formula  space group  system  functional  result
HfRuIr2Ga2  P-3m1  -  Meep, on r2SCAN+rVV10  dense L/S contrast of the mask 94.9 %; two-pitch best-focus delta of the mask 5.7 nm
Cu3TaTe4  P-43m  -  r2SCAN  net magnetization 0.00 μB/atom
tausonite (strontium titanium oxide)  -  -  Meep, on r2SCAN with the gap of HSE06  extinction ratio of the wire-grid polariser at a wavelength of 248 nm 21.3 dB; wire grid polarizer transmission (248 nm) 50 %
GaAuIr4Ta4HfGe4  No. 82  temperature: 300  Boltzmann equation in PET-MAD, on a structure that the potential relaxed and DFT didn't  wave-like tunneling fraction of κ_L at 300 K from the Boltzmann transport equation with a machine learning potential 1.16 %; four-phonon scattering rate normalized to the total rate for heat-carrying phonons at 300 K (BTE with MLP force constants) 3.0 %; MLIP-BTE mean free path Λ_50 at 50% thermal conductivity accumulation at 300 K 82.9 nm; lattice thermal conductivity along the a axis at 300 K from the Boltzmann transport equation with a machine learning interatomic potential 11.12 W m⁻¹ K⁻¹; b-axis lattice thermal conductivity at 300 K (machine-learned interatomic potential, phonon BTE) 11.12 W m⁻¹ K⁻¹; κ_L along c at 300 K (MLIP-BTE) 12.20 W m⁻¹ K⁻¹
Sr3GeS2  No. 12  -  r2SCAN+rVV10  E_f -1.77 eV/atom
PtSnTe2Cl2  R-3m  -  r2SCAN+rVV10  shear modulus 14 GPa; modulus of elasticity 35 GPa
RhVO4  Cmcm  -  r2SCAN  V/N 12.0 Å³ per atom
Hf3V4O16  P-1  no spin  r2SCAN+U  K_0 149 GPa